Computed values

Crystal, Space group, Method, Enthalpy of formation [eV per atom]
orthorhombic ScClF2, #63, HSE06+D3, -3.54